Computed values

| compound | functional | remark | result |
|---|---|---|---|
| ZrMo$_{2}$(110) [Fd$\bar{3}$m]/RbHoSe$_{2}$(10$\bar{1}$4) [R$\bar{3}$m] contact | r2SCAN+rVV10 with HSE06 band edges | this method failed a lab check: a barrier's change between two metals on one substrate; 4f levels left out | Schottky barrier Φ$_{n}$ 0.51 eV; Schottky barrier Φ$_{p}$ 2.05 eV |
| film of Mo$_{2}$GaC(0001) [P6$_{3}$/mmc] on ZrO$_{2}$(001) [P4$_{2}$/nmc] | r2SCAN+rVV10 | this method failed a lab check: work of separation | work of separation 2.33 J/m² |
| As in Au at 500 K | r²SCAN | - | segregation free energy at grain boundaries (ΔF$_{seg}$) -0.255 eV; segregation energy at the most favorable site -0.399 eV; volume misfit of the solute atom 2.737 Å3 |
| I4/m Zr5Te4(110) on P-3m1 CaI2(0001) | r2SCAN+rVV10 | - | minimum distance across the interface d$_{min}$ 3.62 Å; interface dipole barrier 0.31 eV |
| Ag/ZnS(001) Schottky contact | r²SCAN | - | interface energy per unit area 1.04 J/m² |
| Fm-3m PaN(111) on Pn-3m SiC2N4(111) | r2SCAN+rVV10 | this method failed a lab check: work of separation | work of separation 2.03 J/m² |
| film of HfN(100) [Fm$\bar{3}$m] on Ni$_{2}$Si(100) [Pnma] | r2SCAN+rVV10 | - | work of separation 3.58 J/m²; minimum distance across the interface d$_{min}$ 1.90 Å; V$_{CPD}$ -2.42 eV |
| film of SnSe$_{2}$(0001) [P$\bar{3}$m1] on MoS$_{2}$(0001) [R3m] | r2SCAN+rVV10 | - | work of separation 0.28 J/m²; minimum distance across the interface d$_{min}$ 3.46 Å; interface dipole barrier -0.08 eV |